First-principles data

Q: What does DFT-PBEsol give for intermetallic TiRuAl₂ (space group F4̄3m, no. 216) (biaxial ε∥ = +2.25%, (111) plane) (remark: doubtful: the gap is so narrow that the bands may be inverted)?
A: The electron effective mass m* is 0.36 m₀.

Q: What does mBEEF give for Zn₂Cd₂Se₃Te (space group C2, no. 5) (biaxial ε∥ = -0.5%, (001) plane)?
A: The electron effective mass m* is 0.11 m₀.

Q: What does DFT-r2SCAN give for Lu₃Si₅N₉O (space group Pbcm, no. 57)?
A: The electron effective mass m* is 0.82 m₀.

Q: What does mBJ give for wolframite-type InVO4 (space group P2/c) (-1% biaxial strain in the (100) plane) (remark: doubtful)?
A: The electron effective mass m* is 4.29 m₀.

Task: estimate the DFT-PBEsol result for Zn₆S₂Te₃Se (space group P1, no. 1) (under 1 GPa pressure).
Answer: electron effective mass m* 0.11 m₀

Q: What does DFT-PBEsol give for CaGeSe₂O₈ (space group R3̄m, no. 166)?
A: The electron effective mass m* is 0.47 m₀.

Q: What does revTPSS give for ScCuS2 (space group R-3m)?
A: The electron effective mass m* is 0.68 m₀.

Task: estimate the DFT-r2SCAN result for the zinc nitride ZnN₆ (space group C2, no. 5) (biaxial ε∥ = -2%, (001) plane) (remark: doubtful).
Answer: electron effective mass m* 1.24 m₀